formula & case & functional & remark & upper temperature limit of the ALD window (scanned from 50 to 400 °C) [°C] \\
\hline
two-step (AB) thermal ALD of Ru on single-crystal Ru(0001), A = RuOF$_{4}$, B = CH$_{3}$OH & doses: 10 Pa for 2 s then 100 Pa for 10 s, with 5 s purges & a mean-field microkinetic model on optB88-vdW//rev-vdW-DF2 (worse than guessing on published processes) & this model missed its lab check; near this end, may be a numerical spike; near this end, the outcome rests on a by-product's vapour pressure, which is very unsure; near this end, a gap in growth may be false, as a full layer can jam in the model & 175 \\
thermal ALD growth of Rh on the Rh(211) surface by alternating pulses of (η5-C5H5)Rh(C2H4)2 and O$_{3}$ & doses: 10 Pa for 2 s then 100 Pa for 10 s, with 5 s purges & a mean-field microkinetic model on optB88-vdW//rev-vdW-DF2 (worse than guessing on published processes) & this model missed its lab check; every site acts as a step edge in the model; the precursor already loosens a ligand as it lands; the model has no sink for the precursor's carbon, so any that stays limits growth; no sign that the precursor is stable; saturation is unsure, as dense layers rebuild the surface & 400 \\
three-step thermal Ir ALD (Ir(C$_{2}$H$_{4}$)$_{2}$(acac) → O$_{2}$ → NH$_{3}$) on Ir(111) & doses: 10 Pa for 2 s then 100 Pa for 10 s then 100 Pa for 10 s, with 5 s purges, acac: acetylacetonate & a mean-field microkinetic model on r2SCAN+rVV10//rev-vdW-DF2 (worse than guessing on published processes) & this model missed its lab check; the model has no sink for the precursor's carbon, so any that stays limits growth; no sign that the precursor is stable & 400 \\
thermal atomic layer deposition of Mo on the (110) face of molybdenum from bis(cyclopentadienyl)molybdenum(IV) dihydride and then H$_{2}$O$_{2}$ & doses: 10 Pa for 2 s then 100 Pa for 10 s, with 5 s purges & a mean-field microkinetic model on optB88-vdW//rev-vdW-DF2 (worse than guessing on published processes) & this model missed its lab check; the model has no sink for the precursor's carbon, so any that stays limits growth; no sign that the precursor is stable; saturation is unsure, as dense layers rebuild the surface & 400 \\